Computed values

| Compound | Functional | Remark | Standard deviation over sites of the energy as a hydroxyl beside two trapped electrons less that as a hydride (charge -1) [eV] |
|---|---|---|---|
| hydrogen interstitial defect in amorphous In-Mg-Zn oxide of metal composition In:Mg:Zn = 3:1:2 | HISS | a learned potential made the glass; not checked against measurements; some of its traps are shallow in r2SCAN, and may ionise in a larger cell | 0.51 |
| interstitial H in amorphous In-Sn oxide (In:Sn = 5:1) | HSE06 (relaxed in HSE06) | a learned potential made the glass; not checked against measurements; some of its traps are shallow in r2SCAN, and may ionise in a larger cell | 0.50 |
| interstitial H in amorphous In-Y oxide (In:Y = 5:1) | r²SCAN | a learned potential made the glass; not checked against measurements; some of its traps are shallow in r2SCAN, and may ionise in a larger cell | 0.39 |